- α-cristobalite SiO2(101) with a single-silanol surface concentration of 4.9 × 10¹⁴ cm⁻², reaction O-GaEt2* + H → O-GaEt(CH2CH2)* + H2 (hydrogen abstraction by a radical; following O-H* + GaEt3 → O-GaEt2* + C2H6; the grafted Ga is bonded to one O and one OH of the surface), in-plane supercell area of 1.63 nm²: RPBE//r2SCAN+rVV10 (remark: not checked against measurements) energy barrier relative to the adsorbed reactants 0.07 eV, E(TS) − E(separated reactants) 0.16 eV, ΔE‡_rev (adsorbed products → TS) 0.52 eV, overall E_a (max. rise from any state to a later state, incl. desorption) 0.16 eV